With r²SCAN-L, we obtain for a (101̄0) slab of Zr₃Co₂PtAl₃ [P6̄2m] (18.0 Å film) (remark: doubtful: it includes the strain energy of another functional's geometry) a surface energy per unit area of 2.14 J m-2.
With EAM (force field), we obtain for a (010) slab of TiAl₅ [C2/m] (4.3 Å film) (remark: doubtful) a surface energy per unit area of 1.08 J m-2.
Calculations on the (11-20) surface of PtSbSe [P3m1] (15.5 Å film) with BEEF-vdW (remark: doubtful: it includes the strain energy of another functional's geometry) yield a surface energy per unit area of 0.65 J m-2.
Calculations on a (110) slab of TaW₂Mo [Fm3̄m] (6.7 Å film) with r²SCAN+SOC yield a surface energy per unit area of 3.37 J m-2.
With MACE-MPA-0 (machine-learned potential), we obtain for a (100) slab of BaSrZr₂O₆ [I4̄2m] (11.6 Å film) a surface energy per unit area of 0.99 J m-2.
Calculations on a (100) slab of WRu₃ [I4/mmm] (5.7 Å film) with MACE-MPA-0 (machine-learned potential) yield a surface energy per unit area of 3.03 J m-2.
With HSE06, we obtain for the (11-20) surface of BaRh2Zn [R3m] (6.6 Å film) (remark: doubtful: it includes the strain energy of another functional's geometry) a surface energy per unit area of 1.10 J m-2.
With PBEsol, we obtain for a (101̄1) slab of FeCo₂Ni₂ [R3̄m] (6.4 Å film) a surface energy per unit area of 2.85 J m-2.
With SevenNet-l3i5 (machine-learned potential), we obtain for a (010) slab of Mn₂TiS₄ [C2/m] (4.9 Å film) a surface energy per unit area of 0.44 J m-2.
With LDA, we obtain for the (110) surface of Ti2VCN2 [I4/mmm] (8.3 Å film) (remark: doubtful: it includes the strain energy of another functional's geometry) a surface energy per unit area of 1.86 J m-2.
With MACE-MPA-0 (machine-learned potential), we obtain for a (100) slab of Co₂Pd₂Ni₅ [C2/m] (20.5 Å film) a surface energy per unit area of 2.68 J m-2.
Calculations on a (100) slab of Mg₃Si₂ [P4₃2₁2] (5.2 Å film) with PBEsol yield a surface energy per unit area of 0.80 J m-2.
Calculations on a (100) slab of PbTi₂O₅ [Pmmn] (7.4 Å film) with PBEsol yield a surface energy per unit area of 0.69 J m-2.
Calculations on a (101̄0) slab of Mg₃PtAl₃Ge₂ [P6̄2m] (17.5 Å film) with PBEsol yield a surface energy per unit area of 1.00 J m-2.
With HISS, we obtain for the (001) surface of BaPdIn [C2/m] (11.4 Å film) (remark: doubtful: it includes the strain energy of another functional's geometry) a surface energy per unit area of 0.41 J m-2.
With HISS, we obtain for a (101) slab of tetragonal scheelite bismuth vanadate [I4₁/a] (14.0 Å film) (remark: doubtful: it includes the strain energy of another functional's geometry) a surface energy per unit area of 0.26 J m-2.
With HSE06, we obtain for a (101̄0) slab of Hf₅In [P6̄2m] (9.4 Å film) (remark: doubtful: it includes the strain energy of another functional's geometry) a surface energy per unit area of 2.23 J m-2.
With r²SCAN, we obtain for the (110) surface of Zr2TiAl [Fm-3m] (9.5 Å film) a surface energy per unit area of 1.73 J m-2.
With PBEsol, we obtain for the (11-20) surface of NaCd4P3 [R-3m] (6.5 Å film) a surface energy per unit area of 0.64 J m-2.
Calculations on a (100) slab of VW₈ [I4/mmm] (9.4 Å film) with HISS (remark: doubtful: it includes the strain energy of another functional's geometry) yield a surface energy per unit area of 4.87 J m-2.
Calculations on the (100) surface of Zr2PtGe2 [P4/mbm] (13.1 Å film) with BEEF-vdW (remark: doubtful: it includes the strain energy of another functional's geometry) yield a surface energy per unit area of 1.57 J m-2.
With MS-PBEl, we obtain for a (100) slab of TaMo₆ [I4/mmm] (7.9 Å film) (remark: doubtful: it includes the strain energy of another functional's geometry) a surface energy per unit area of 3.59 J m-2.
Calculations on the (100) surface of Mg2Cd3Se2Te3 [Imm2] (6.7 Å film) with PBEsol (remark: doubtful: the cells may differ in a second way, such as a distortion that only some of them made, so their differences needn't come from the stated change) yield a surface energy per unit area of 0.35 J m-2.
With r²SCAN+SOC, we obtain for the (100) surface of K2NaCdF6 [I4/m] (9.0 Å film) (remark: doubtful: it includes the strain energy of another functional's geometry) a surface energy per unit area of 0.43 J m-2.
Calculations on a (110) slab of Ta₄WRu [P4/mmm] (6.8 Å film) with MS-B86bl (remark: doubtful: it includes the strain energy of another functional's geometry) yield a surface energy per unit area of 2.95 J m-2.
Calculations on a (110) slab of Ca₂CdSb₂ [Pnma] (7.7 Å film) with BEEF-vdW (remark: doubtful: it includes the strain energy of another functional's geometry) yield a surface energy per unit area of 0.73 J m-2.
Calculations on the (11-20) surface of MgO [P63mc] (6.5 Å film) with HISS (remark: doubtful: it includes the strain energy of another functional's geometry) yield a surface energy per unit area of 1.48 J m-2. Measurements on MgO (Fm-3m) find a mean surface energy of 1 J/m² (298 K, in vacuum or inert gas).
Calculations on a (001) slab of TaNb₄ [I4/m] (4.9 Å film) with r²SCAN+D3(BJ)-ATM yield a surface energy per unit area of 2.68 J m-2.
Calculations on a (110) slab of Na₂LiRhH₆ [Fm3̄m] (5.1 Å film) with WC (remark: doubtful: it includes the strain energy of another functional's geometry) yield a surface energy per unit area of 0.60 J m-2.
With HSE06, we obtain for a (010) slab of Y₆Rh₅Cu [Cmmm] (7.2 Å film) (remark: doubtful: it includes the strain energy of another functional's geometry) a surface energy per unit area of 1.34 J m-2.
Calculations on a (112̄0) slab of Sc₃HfC₂S₂ [P3m1] (6.8 Å film) with r²SCAN yield a surface energy per unit area of 1.98 J m-2.
Calculations on a (101) slab of VMo₄Ge₃ [I4/mcm] (8.7 Å film) with HSE06 (remark: doubtful: it includes the strain energy of another functional's geometry) yield a surface energy per unit area of 2.01 J m-2.